DFT results

Compound & System & Functional & Remark & Result \\
\hline
otherwise Br-covered Si(001) with a (2×1) reconstruction & reaction SiH2Cl2(g) → SiHCl2* + H* (dissociative adsorption) at the two atoms of one dimer (bare Si and bare Si), 2.36 nm² slab cell & transition-state theory on RPBE//r2SCAN+rVV10 & r2SCAN+rVV10 missed its lab check on barriers & log10 r (r in s⁻¹ per free site), from the gas phase at 1 Torr and 400 °C -4.5; log10 r (r in s⁻¹ per free site), from the gas phase at 1 Torr and 600 °C -3.2; log10 r (r in s⁻¹ per free site), from the gas phase at 1 Torr and 800 °C -2.3; log10 r (r in s⁻¹ per free site), from the gas phase at 1 Torr and 1000 °C -1.7 \\
amorphous SiO$_2$ (4.1 OH/nm²) & etch step (*O)2SiF(OH) + HF(g) → (*O)SiF2(OH) + *OH (HF breaking the Si-O back bond), initial first coordination shell of one Si: F at 1.59 Å and O at 1.59, 1.61, 1.63 Å, in-plane cell area 1.45 nm² & transition-state theory on ωB97M-V//r2SCAN+rVV10 with a CCSD(T) cluster correction & r2SCAN+rVV10 missed its lab check on barriers; a higher saddle may lie on the way; one patch of a glass that a learned potential made; one site of one small amorphous model; the reference surface relaxed to a lower form; the surface is metastable, as it has a lower form & log10 r (r in s⁻¹ per free site) from the gas phase at 1 Torr, 250 °C -3.2; log10 r (r in s⁻¹ per free site) from the gas phase at 1 Torr, 600 °C -0.9; log10 k (k in s⁻¹) at 25 °C, starting from the adsorbed state -8.4; log10 k (k in s⁻¹) at 250 °C, starting from the adsorbed state 0.4; log10 k (k in s⁻¹) at 600 °C, starting from the adsorbed state 5.1 \\
Si$_{0.5}$Ge$_{0.5}$(100) 2×1 with a single H bonded to each dimer atom & etch step (*Ge)2(*SiH)GeF + HF(g) → (*Ge)(*SiH)GeF2 + *GeH (HF breaking the Ge-Ge back bond), lateral cell area of 1.22 nm² & transition-state theory on RPBE//r2SCAN+rVV10 & r2SCAN+rVV10 missed its lab check on barriers; one random arrangement of the alloy & log10 r (r in s⁻¹ per free site) from the gas phase at 1 Torr, 25 °C -20.9; log10 r (r in s⁻¹ per free site) from the gas phase at 1 Torr, 250 °C -10.7; log10 r (r in s⁻¹ per free site) from the gas phase at 1 Torr, 600 °C -5.1; log10 k (k in s⁻¹) at 25 °C, starting from the adsorbed state -13.8 \\